{"formula": "tetragonal LiMnAsO4(100) slab", "sg": "I-4", "case": "10.0 Å thin film", "xc": "PBE", "calculated energy gap [eV]": 1.58}